Simulation summary

According to MACE-MPA-0 (machine-learned potential), a neutral Al vacancy (V_Al) (next to 10 Al) in La-Pd-Al compound LaPdAl11 (#2) (26-atom cell, from the pure elements) has a defect formation energy of 0.3 eV.